Calculated properties

amorphous In-Zn oxide (In:Zn = 5:1), O atom (bonded to 3 In and 1 Zn; 3.88 Å from the defect) at an O vacancy holding two H (charge +2; as one H on metal and a hydroxyl; the missing O was bonded to 4 In and 1 Zn; nearest metals Zn at 2.0 Å, In at 2.3 Å, In at 2.6 Å, In at 2.7 Å and In at 2.8 Å) by DFT-r2SCAN (remark: such values missed their lab check; a learned potential made the glass) → C_Q (e²qQ/h) of ¹⁷O -1.67 MHz, quadrupolar asymmetry parameter ηQ 0.62
gas-phase reaction Hf(CH3O)3Cp + HOSiH2OSiH2OH → Hf(OSiH2OSiH2OH)(CH3O)2Cp + CH3OH, second reactant: a molecular model of a pair of neighbouring silanols; surface modeled: silica by PW6B95-D3(BJ)//ωB97X-D3(BJ) (remark: not checked against measurements; the new group bends back onto the metal, which a surface may not allow) → heat of reaction ΔH at 298 K -45.7 kJ mol⁻¹
gas-phase reaction PtO → Pt + O by a collision-limit estimate on ωB97M-V//PBE0-D3(BJ) with Lindemann falloff (remark: not checked against measurements; spin-orbit coupling is treated only roughly; a ground state's spin is unsure) → common logarithm of an upper bound to k in s⁻¹ at 300 °C, N2 bath gas at 100 Pa -22.4
InGaZnO4 (amorphous, low density, 5.53 g/cm³), O atom (of a hydroxyl; neighbours In at 2.13 Å (which has 6 O), In at 2.13 Å (5 O); H at 0.972 Å; 0.97 Å from the defect) at interstitial H (charge +1; as a hydroxyl; nearest metals In at 2.6 Å, In at 2.7 Å, Zn at 2.8 Å, Zn at 3.0 Å and In at 3.1 Å) by LAK ΔSCF on r²SCAN geometries (remark: a learned potential made the glass; without the cell's charged background, about 0.2 eV higher per unit of positive charge) → O 1s binding energy relative to the average for oxygen in the defect-free film 2.09 eV
AlCpI2 adsorbed on Al-terminated γ-TiAl(110) by rev-vdW-DF2 (remark: this method missed its lab check; some starts fell apart, so it may be short-lived) → E_ads (negative if bound) -1.92 eV, E_f (vs. Al(s), CH4(g), HI(g), H2(g)) 1.96 eV
clean 2×1-reconstructed Si(001) surface, band of the antisymmetric deformation of CH3 bonded to Si (2 modes per cell) at the reacting site after the step SiH3CH3(g) → SiH2CH3* + H* (at the two atoms of one dimer (bare Si and bare Ge)), 2.4 nm² per periodic cell by rev-vdW-DF2 (remark: the product may have lower forms) → ω_harm (intensity-weighted mean) 1398 cm-1
In single atom + V_S(top) in free-standing 1H-TaS2 monolayer, relaxed adsorption geometry, approach from above by rev-vdW-DF2 (remark: the same calculation in r2SCAN+rVV10 missed its lab check) → height relative to the layer mid-plane (negative below) 3.03 angstrom
O interstitial in amorphous In-Zn-O (In:Zn = 1:2), at a site where it rests at charge 0 as a peroxide ion, with O bonded to Zn at 2.04 Å, Zn at 2.05 Å, Zn at 2.11 Å, and O bonded to Zn at 2.01 Å, Zn at 2.02 Å, Fermi level at the conduction band minimum, against ½O2 by DD-PBE0 (remark: a learned potential made the glass; not checked against measurements, and a related check on crystals missed; one site in one model) → charged-state formation energy (q = 0) 0.37 eV, charged-state formation energy (q = -2) -0.68 eV
Ta(GeH3)Cl3⁻ formation by electron attachment to gas-phase Ta(GeH3)Cl4 with loss of a neutral chlorine atom by PBE0-D3(BJ)//ωB97X-D3(BJ) (remark: not checked against measurements) → thermochemical onset at 0 K 1.83 eV
anatase (TiO2), Ti vacancy (V_{Ti}), charge -3, spin 1/2, about C2v symmetry, nucleus: O with 2 Ti at 1.98 Å, with the most spin by DFT-HSE06 (remark: this charge is never the stable one) → ¹⁷O principal hyperfine coupling constant (smallest in magnitude) 81.9 MHz, oxygen-17 hyperfine interaction tensor eigenvalue with the middle absolute value 83.8 MHz, largest-magnitude principal value of the ¹⁷O hyperfine tensor -304 MHz, core-polarization contribution to the ¹⁷O isotropic hyperfine coupling constant 112 MHz
aqueous half-reaction [SnF3(OH)(H2O)2] + 2 e⁻ ⇌ [SnF3(OH)]²⁻ + 2 H2O by ωB97M-V/C-PCM//B3LYP-D4 with no outer waters and a literature proton hydration energy (remark: the same calculation in ωB97M-V/SMD missed its lab check) → standard reduction potential on the SHE scale -0.20 V
reaction Ti(N(CH3)2)3(Cp)* → Ti(N(CH3)2)2(Cp)* + N(CH3)2* on N/Ti-terminated TiN(100) by optB88-vdW//rev-vdW-DF2 (remark: this method puts whole depositions too far uphill) → reaction energy with each species adsorbed separately -1.63 eV